Calculations on the wet-chemical oxidation of silicon by an aqueous HF/H2O2 mixture as modeled at the Si-Si bond of the SiH(SiH3)(OH)-SiH3 cluster (3 further explicit waters, etchant at 1 mol/L, its parts already together, an alternative to the lowest path found, multistep oxidation) with ωB97M-V/SMD//B3LYP-D4 (remark: this method missed its lab check) yield an effective activation Gibbs energy at 25 °C (maximum rise above the lowest preceding minimum, reactants included) of 109.7 kJ/mol.

Calculations on Si–O bond hydrolysis of SiH2(SiH3)–OH (Si cluster model) in water (3 further explicit waters, in pure water, an alternative to the lowest path found, direct path with no adduct) with PBE0-D3(BJ)/SMD//B3LYP-D4 (remark: this method missed its lab check) yield an effective activation Gibbs energy at 25 °C (maximum rise above the lowest preceding minimum, reactants included) of 85.1 kJ/mol.

Calculations on the aqueous cleavage of the Si-O bond of SiH2(SiH3)-OH (a cluster model of silicon) by OH⁻ (3 further explicit waters, etchant at 1 mol/L, associative path) with LC-ωPBE-D3(BJ)/SMD//B3LYP-D4 (remark: this method missed its lab check) yield an effective activation Gibbs energy at 25 °C (maximum rise above the lowest preceding minimum, reactants included) of 51.7 kJ/mol and a common logarithm of the transition-state theory (TST) rate per bond per second in 1 molar etchant at 25 °C of 3.7.

Calculations on the aqueous cleavage of the Si-O bond of Si(OH)3-OH by water (helped by NH4⁺) (3 further explicit waters, etchant at 1 mol/L, an alternative to the lowest path found, associative path) with ωB97M-V/SMD//B3LYP-D4 (remark: this method missed its lab check) yield an effective activation Gibbs energy at 25 °C (maximum rise above the lowest preceding minimum, reactants included) of 91.1 kJ/mol.

With r2SCAN-D4/SMD//B3LYP-D4, we obtain for bond-breaking attack by aqueous F⁻, with NH4⁺ present, on the Si–C bond of the low-k SiOCH model cluster Si(OH)2F–CH3 (3 further explicit waters, etchant at 1 mol/L, its parts already together, associative path) (remark: this method missed its lab check) an effective activation Gibbs energy at 25 °C (maximum rise above the lowest preceding minimum, reactants included) of 153.4 kJ/mol and a log10 k (Eyring, per bond, k in s⁻¹, 25 °C, 1 M preassociated etchant) of -14.1.

With ωB97M-V/C-PCM//B3LYP-D4, we obtain for the aqueous cleavage of the In-O bond of In(OH)2(H2O)-OIn(OH)2(H2O) (a cluster model of In2O3) by OH⁻ (3 further explicit waters, etchant at 1 mol/L, hydrolysis) (remark: this method missed its lab check; the metal has fewer neighbors than in many solids, so may react far more easily than its film; the metal may hold too few waters; ωB97M-V's barriers on metals are below measured ones; forms with a further bridge, which can be much lower, were left out) an effective activation Gibbs energy at 25 °C (maximum rise above the lowest preceding minimum, reactants included) of 29.1 kJ/mol and a common logarithm of the transition-state theory (TST) rate per bond per second in 1 molar etchant at 25 °C of 7.7.

Calculations on the NH3-assisted Al-N hydrolysis step in aqueous etching of AlN (modeled by the Al(OH)2(H2O)-NHAl(OH)2(H2O) cluster) (3 further explicit waters, etchant at 1 mol/L, hydrolysis) with ωB97M-V/SMD//B3LYP-D4 (remark: this method missed its lab check; the metal has fewer neighbors than in many solids, so may react far more easily than its film; the metal may hold too few waters; ωB97M-V's barriers on metals are below measured ones; forms with a further bridge, which can be much lower, were left out) yield an effective activation Gibbs energy at 25 °C (maximum rise above the lowest preceding minimum, reactants included) of 47.0 kJ/mol and a common logarithm of the transition-state theory (TST) rate per bond per second in 1 molar etchant at 25 °C of 4.6.

Calculations on HF2⁻-mediated Ge–Si bond breaking with NH4⁺ participation in the SiGe model compound GeH(OH)2-SiH3 in water (3 further explicit waters, etchant at 1 mol/L, its parts already together, associative path) with LC-ωPBE-D3(BJ)/SMD//B3LYP-D4 (remark: this method missed its lab check; ωB97M-V's barriers for Ge and SiGe are far above those from measured etch rates) yield an effective activation Gibbs energy at 25 °C (maximum rise above the lowest preceding minimum, reactants included) of 168.1 kJ/mol and a log10 k (Eyring, per bond, k in s⁻¹, 25 °C, 1 M preassociated etchant) of -16.7.

With ωB97M-V/C-PCM//B3LYP-D4, we obtain for the cleavage of the Si–N bond in the cluster model Si(OSiH3)2(NH2)–NHSiH3 of silicon oxynitride by HF with H3PO4 in water (3 further explicit waters, etchant at 1 mol/L, its parts already together, an alternative to the lowest path found, associative path) (remark: this method missed its lab check; a structure keeps a stray imaginary mode; ωB97M-V's Si-N barriers are far below those from measured etch rates) an effective activation Gibbs energy at 25 °C (maximum rise above the lowest preceding minimum, reactants included) of 74.9 kJ/mol.

With LC-ωPBE-D3(BJ)/SMD//B3LYP-D4, we obtain for the Si(OH)3-NHSiH3 + H2O reaction in aqueous solution (Si–N cleavage, silicon nitride cluster model) (no further explicit waters, etchant at 1 mol/L, an alternative to the lowest path found, associative path) (remark: this method missed its lab check; ωB97M-V's Si-N barriers are far below those from measured etch rates) an effective activation Gibbs energy at 25 °C (maximum rise above the lowest preceding minimum, reactants included) of 127.5 kJ/mol.

With ωB97M-V/SMD//B3LYP-D4, we obtain for the aqueous cleavage of the Sc-N bond of ScF2(H2O)-NHSc(OH)2(H2O) (a cluster model of ScN) by H2O2 (keeping its O-O bond) (3 further explicit waters, etchant at 1 mol/L, a path on which the metal first binds the new group) (remark: this method missed its lab check; the metal has fewer neighbors than in many solids, so may react far more easily than its film; the metal may hold too few waters; ωB97M-V's barriers on metals are below measured ones; forms with a further bridge, which can be much lower, were left out) an effective activation Gibbs energy at 25 °C (maximum rise above the lowest preceding minimum, reactants included) of 49.3 kJ/mol and a common logarithm of the transition-state theory (TST) rate per bond per second in 1 molar etchant at 25 °C of 4.2.

With LC-ωPBE-D3(BJ)/SMD//B3LYP-D4, we obtain for the aqueous cleavage of the Si-O bond of Si(CH=CH2)(CH3)2-OSiH3 (a cluster model of a silylated oxide or low-k film) by water (3 further explicit waters, in pure water, direct path with no adduct) (remark: this method missed its lab check) an effective activation Gibbs energy at 25 °C (maximum rise above the lowest preceding minimum, reactants included) of 136.9 kJ/mol and a log₁₀(k_TST/s⁻¹) per bond (pure H₂O, 25 °C) of -11.2.

With r2SCAN-D4/SMD//B3LYP-D4, we obtain for the aqueous cleavage of the Hf-O bond of Hf(OSiH3)2(OH)-OSiH3 (a cluster model of a silicate of Hf) by HF with H3O⁺ (3 further explicit waters, etchant at 1 mol/L, its parts already together, a path on which the metal first binds the new group) (remark: this method missed its lab check; the metal has fewer neighbors than in many solids, so may react far more easily than its film; the metal may hold too few waters; ωB97M-V's barriers on metals are below measured ones; forms with a further bridge, which can be much lower, were left out) a Gibbs free energy barrier at 25 °C (largest rise from the reactants or any preceding minimum, including off-path minima) of 33.1 kJ/mol and a log10 k (Eyring, per bond, k in s⁻¹, 25 °C, 1 M preassociated etchant) of 7.0.

Calculations on aqueous-phase rupture of the Zr–N linkage in Zr(OH)3-NHZr(OH)3, a molecular model of surface-oxidised zirconium nitride, by water alone (3 further explicit waters, in pure water, hydrolysis) with PBE0-D3(BJ)/SMD//B3LYP-D4 (remark: this method missed its lab check; rough, as its top isn't a saddle; the metal has fewer neighbors than in many solids, so may react far more easily than its film; the metal may hold too few waters; ωB97M-V's barriers on metals are below measured ones; forms with a further bridge, which can be much lower, were left out) yield an effective activation Gibbs energy at 25 °C (maximum rise above the lowest preceding minimum, reactants included) of 45.3 kJ/mol and a log₁₀(k_TST/s⁻¹) per bond (pure H₂O, 25 °C) of 4.9.

With r2SCAN-D4/SMD//B3LYP-D4, we obtain for H3O⁺-assisted cleavage of the Ti–N bond in TiF3-NHTi(OH)3 (a model cluster for the oxidized titanium nitride surface) by HF in water (3 further explicit waters, etchant at 1 mol/L, its parts already together, an alternative to the lowest path found, a path on which the metal first binds the new group) (remark: this method missed its lab check; the metal has fewer neighbors than in many solids, so may react far more easily than its film; the metal may hold too few waters; ωB97M-V's barriers on metals are below measured ones; forms with a further bridge, which can be much lower, were left out) an effective activation Gibbs energy at 25 °C (maximum rise above the lowest preceding minimum, reactants included) of 32.5 kJ/mol.

With r2SCAN-D4/SMD//B3LYP-D4, we obtain for the scission of the germanium–oxygen bond in Ge(OH)3-OSiH3 (a molecular model for the oxide of SiGe) by H3PO4 in water (no further explicit waters, etchant at 1 mol/L, associative path) (remark: this method missed its lab check) an effective activation Gibbs energy at 25 °C (maximum rise above the lowest preceding minimum, reactants included) of 35.8 kJ/mol and a common logarithm of the transition-state theory (TST) rate per bond per second in 1 molar etchant at 25 °C of 6.5.

Calculations on the aqueous cleavage of the Si-O bond of Si(OSiH3)2(CH3)-OSiH3 (a cluster model of a low-k organosilicate) by acid hydrolysis with H3O⁺ (3 further explicit waters, etchant at 1 mol/L, an alternative to the lowest path found, associative path) with r2SCAN-D4/SMD//B3LYP-D4 (remark: this method missed its lab check; probably too high, as the hydronium must stay beside the bond) yield an effective activation Gibbs energy at 25 °C (maximum rise above the lowest preceding minimum, reactants included) of 98.1 kJ/mol.

With ωB97M-V/C-PCM//B3LYP-D4, we obtain for Si–O bond cleavage in SiH(CH3)2-OSiH3 (silylated oxide or low-k film cluster model) by HF2⁻ in aqueous solution (3 further explicit waters, etchant at 1 mol/L, associative path) (remark: this method missed its lab check) an effective activation Gibbs energy at 25 °C (maximum rise above the lowest preceding minimum, reactants included) of 84.9 kJ/mol and a common logarithm of the transition-state theory (TST) rate per bond per second in 1 molar etchant at 25 °C of -2.1.

Calculations on the aqueous cleavage of the Ta-O bond of TaO(OH)2-OTaO(OH)2 (a cluster model of Ta2O5) by NH3 (3 further explicit waters, etchant at 1 mol/L, a path on which the metal first binds the new group) with r2SCAN-D4/SMD//B3LYP-D4 (remark: this method missed its lab check; the metal has fewer neighbors than in many solids, so may react far more easily than its film; the metal may hold too few waters; ωB97M-V's barriers on metals are below measured ones; forms with a further bridge, which can be much lower, were left out) yield a Gibbs free energy barrier at 25 °C (largest rise from the reactants or any preceding minimum, including off-path minima) of 65.9 kJ/mol and a common logarithm of the transition-state theory (TST) rate per bond per second in 1 molar etchant at 25 °C of 1.2.

With r2SCAN-D4/SMD//B3LYP-D4, we obtain for the NH3-assisted W-O hydrolysis step in aqueous etching of WO3 (modeled by the WO2(OH)-OWO2OH cluster) (3 further explicit waters, etchant at 1 mol/L, hydrolysis) (remark: this method missed its lab check; the vibrations don't confirm a saddle; the metal has fewer neighbors than in many solids, so may react far more easily than its film; the metal may hold too few waters; ωB97M-V's barriers on metals are below measured ones; forms with a further bridge, which can be much lower, were left out) an effective activation Gibbs energy at 25 °C (maximum rise above the lowest preceding minimum, reactants included) of 43.2 kJ/mol and a common logarithm of the transition-state theory (TST) rate per bond per second in 1 molar etchant at 25 °C of 5.2.

With r2SCAN-D4/SMD//B3LYP-D4, we obtain for the aqueous HO2⁻ etch step that breaks the Al-O bond of the Al2O3 model cluster Al(OH)2(H2O)-OAl(OH)2(H2O) but not the etchant's O-O bond (3 further explicit waters, etchant at 1 mol/L, a path on which the metal first binds the new group) (remark: this method missed its lab check; the metal has fewer neighbors than in many solids, so may react far more easily than its film; the metal may hold too few waters; ωB97M-V's barriers on metals are below measured ones; forms with a further bridge, which can be much lower, were left out) an effective activation Gibbs energy at 25 °C (maximum rise above the lowest preceding minimum, reactants included) of 38.4 kJ/mol and a common logarithm of the transition-state theory (TST) rate per bond per second in 1 molar etchant at 25 °C of 6.1.

With LC-ωPBE-D3(BJ)/SMD//B3LYP-D4, we obtain for the aqueous cleavage of the Si-O bond of Si(OH)2-O in the ring Si(OH)2O(SiH2O)3 (a cluster model of SiO2) by OH⁻ with N(CH3)4⁺ (3 further explicit waters, etchant at 1 mol/L, its parts already together, associative path) (remark: this method missed its lab check) an effective activation Gibbs energy at 25 °C (maximum rise above the lowest preceding minimum, reactants included) of 57.2 kJ/mol and a log10 k (Eyring, per bond, k in s⁻¹, 25 °C, 1 M preassociated etchant) of 2.8.

Calculations on the aqueous reaction Si(NHSiH3)F2-NHSiH3 + F⁻ + NH4⁺ (Si–N cleavage, silicon nitride cluster model) (3 further explicit waters, etchant at 1 mol/L, its parts already together, a second alternative to the lowest path found, associative path) with r2SCAN-D4/SMD//B3LYP-D4 (remark: this method missed its lab check; ωB97M-V's Si-N barriers are far below those from measured etch rates) yield an effective activation Gibbs energy at 25 °C (maximum rise above the lowest preceding minimum, reactants included) of 54.6 kJ/mol.

With r2SCAN-D4/SMD//B3LYP-D4, we obtain for the wet-etch step in which HF and H3O⁺ in water jointly break the Ti-O bond of the TiO2 cluster model Ti(OH)3-OTi(OH)3 (3 further explicit waters, etchant at 1 mol/L, its parts already together, a path on which the metal first binds the new group) (remark: this method missed its lab check; rough, as its top isn't a saddle; the metal has fewer neighbors than in many solids, so may react far more easily than its film; the metal may hold too few waters; ωB97M-V's barriers on metals are below measured ones; forms with a further bridge, which can be much lower, were left out) an effective activation Gibbs energy at 25 °C (maximum rise above the lowest preceding minimum, reactants included) of 65.6 kJ/mol and a log10 k (Eyring, per bond, k in s⁻¹, 25 °C, 1 M preassociated etchant) of 1.3.